{"compound": "H-terminated Si(001)-(2×1) under +1.5% biaxial strain", "system": "reaction Si3H8(g) + H* → SiH3* + Si2H6(g) (exchange with a surface group; the molecule's Si atom gives one of its own H atoms to the leaving group, and takes the surface's) at a surface Si atom, 2.44 nm² cell", "method": "ωB97M-V//r²SCAN+rVV10 with a CCSD(T) cluster correction", "remark": "not checked against measurements", "adsorption energy prior to reaction, negative for binding [eV]": -0.60, "ΔE_rxn from the separated reactants to the separated products [eV]": -0.28, "product-complex energy relative to the separated reactants (products adsorbed, not yet desorbed) [eV]": -0.63, "desorption energy of the gaseous product [eV]": 0.35}
{"compound": "α-cristobalite SiO2(101) surface with a single-silanol density of 4.9 nm⁻²", "system": "reaction O-SiMe3* + SiH(NMe2)3 → O-SiH(NMe2)2* + SiMe3(NMe2) (inhibitor's displacement; following O-H* + SiMe3(NMe2) → O-SiMe3* + HNMe2; the grafted Si is bonded to one O of the surface), 1.63 nm² cell", "method": "r²SCAN+rVV10", "remark": "not checked against measurements", "adsorption energy prior to reaction, negative for binding [eV]": -1.04, "ΔE_rxn from the separated reactants to the separated products [eV]": -0.01, "reaction energy at the most stable site found, from separated reactants to separated products [eV]": -0.19, "product-complex energy relative to the separated reactants (products adsorbed, not yet desorbed) [eV]": -0.53, "desorption energy of the gaseous product [eV]": 0.52}
{"compound": "H-terminated Ge(111) with one H per top-layer Ge atom", "system": "reaction Ge-H* + HfCl4 → Ge-HfCl3* + HCl (ligand exchange on a hydrogen-ended surface), 1.25 nm² cell", "method": "r²SCAN+rVV10", "remark": "not checked against measurements", "adsorption energy prior to reaction, negative for binding [eV]": -0.42, "ΔE_rxn from the separated reactants to the separated products [eV]": 1.22, "product-complex energy relative to the separated reactants (products adsorbed, not yet desorbed) [eV]": 0.99, "desorption energy of the gaseous product [eV]": 0.24}
{"compound": "β-Si3N4(0001) surface with 6.0 NH2 groups and 6.0 NH groups per nm²", "system": "etch step (*N)2HfF2 + H2O(g) → (*N)HfF2(OH) + *NH (H2O breaking the Hf-N back bond; once the site has reacted with 1 HF; Hf in place of the reacting Si atom; the site also has a dative bond to *NH; the site also has a dative bond to *NH2), 1.50 nm² cell", "method": "HSE06-D3(BJ)//r²SCAN+rVV10", "remark": "not checked against measurements", "pre-reaction adsorption energy (negative = favorable) [eV]": -0.60, "relative energy of the product (separated reactants = 0) [eV]": -0.89}
{"compound": "H-covered Si(001)-2×1", "system": "reaction SiH3CH3(g) + H* → SiH2CH3* + H2(g) (exchange with a surface group; the two bonds swap partners) at a surface Ge atom next to Si, 2.36 nm² cell", "method": "HSE06-D3(BJ)//r²SCAN+rVV10 with a ωB97M-V cluster correction", "remark": "not checked against measurements", "adsorption energy prior to reaction (negative values indicate binding) [eV]": -0.33, "ΔE_rxn (separated reactants → separated products) [eV]": -0.31}
{"compound": "otherwise H-covered Si(001)-2×1, with one C atom in the nearest like top site that isn't bonded to the site", "system": "reaction SiH2Cl2(g) → SiH2Cl* + Cl* (dissociative adsorption) at the two atoms of one dimer (bare Si and bare Si), 2.36 nm² cell", "method": "RPBE//r²SCAN+rVV10", "remark": "not checked against measurements", "adsorption energy prior to reaction, negative for binding [eV]": 0.23, "product energy referenced to the separated reactants [eV]": -1.70}
{"compound": "bare anatase TiO2(101)", "system": "etch step Br2(g) → Br (on 1 O) + Br (on 1 Ti) (Br2 breaking its Br-Br bond), 1.16 nm² cell", "method": "rev-vdW-DF2//r²SCAN+rVV10", "remark": "not checked against measurements", "pre-reaction adsorption energy (negative = favorable) [eV]": -0.45, "relative energy of the product (separated reactants = 0) [eV]": 0.35}